Simulation summary

compound; symmetry; theory; remark; E_mix (ref. Cs4Sb2O5 and Cs4Bi2O5, both Cm) [meV per atom]
Cs4BiSbO5; Cm; HSE06 hybrid DFT; doubtful: the cell and its end members may not have kept one structure; -3.067